Formula, Space group, System, Method, Result
VTi2HfO8, C222, +1.6% isotropic strain within the (100) plane, DFT-LDA, mean density of states in a window of roughly ±0.4 eV centred on E_F 0.343 states/eV per atom; near-E_F spin polarization 80.89 %; maximum site-projected spin moment 0.714 μB
Mo2As2P, Imm2, ordered Imm2 structure with 10% unlike-atom pairs, DFT-LDA, mean density of states in a window of roughly ±0.4 eV centred on E_F 0.280 states/eV per atom
Ga2Mn7O6, C2/m, -, optPBE-vdW, mean density of states in a window of roughly ±0.4 eV centred on E_F 0.526 states/eV per atom; near-E_F spin polarization -8.03 %; maximum site-projected spin moment 3.760 μB
CGe13Si2, P3m1, -, TASK, mean density of states in a window of roughly ±0.4 eV centred on E_F 0.042 states/eV per atom
PtPd3Fe4, I4/mmm, spins ferromagnetic, DFT (PBEsol), mean density of states in a window of roughly ±0.4 eV centred on E_F 0.742 states/eV per atom; near-E_F spin polarization -51.12 %; maximum site-projected spin moment 2.871 μB
Cu3GeTe2, P63/mmc, same cell size and shape as Ni3GeTe2, r2SCAN+rVV10, mean density of states in a window of roughly ±0.4 eV centred on E_F 0.363 states/eV per atom
Pt3ZrSe6Te2, P3m1, -, DFT-LDA, mean density of states in a window of roughly ±0.4 eV centred on E_F 0.319 states/eV per atom
Ag3Mn3VS8, R-3m, "+1.5% biaxial strain in the (0001) plane, other dimensions held", HISS, mean density of states in a window of roughly ±0.4 eV centred on E_F 0.124 states/eV per atom; near-E_F spin polarization 99.85 %; maximum site-projected spin moment 4.281 μB; strain energy 3.974 meV atom⁻¹; half-trace of the in-plane stress tensor (compression negative) 2.154 GPa
mu-Ni6Nb7, -, -, r2SCAN meta-GGA, mean density of states in a window of roughly ±0.4 eV centred on E_F 0.983 states/eV per atom
NbMoWReSe8, Pmm2, -, HSE06+D3(BJ), mean density of states in a window of roughly ±0.4 eV centred on E_F 0.274 states/eV per atom
ThBi, Imma, -, HSE06 hybrid DFT, mean density of states in a window of roughly ±0.4 eV centred on E_F 0.802 states/eV per atom
Hf3Co2Ru2Si5, Pmm2, -, r2SCAN meta-GGA, mean density of states in a window of roughly ±0.4 eV centred on E_F 0.438 states/eV per atom